Simulation summary

Q: What does r²SCAN+U give for V₃InO₈ [No. 1]?
A: The effective density of states at the valence band edge at room temperature is 1e+20 cm^-3, the ΔE to next VB (same spin) is 0.17 eV and the energy spacing ΔE between the α- and β-spin valence-band tops is 1.59 eV.